First-principles data

InGaZnO$_4$ (amorphous, quench rate = 270 K/ps), Zn atom (bonded to 4 O; 3.81 Å from the defect) at interstitial H (charge -1; as H on metal; nearest metals Zn at 1.7 Å, In at 1.8 Å, Zn at 2.9 Å, Ga at 3.2 Å and In at 3.4 Å)
functional: HSE06 on r2SCAN geometries
remark: such values missed their lab check; a learned potential made the glass; usually not the lowest form at this charge; includes a lasting rearrangement of the glass
⁶⁷Zn quadrupolar coupling constant C_Q: -19.4 MHz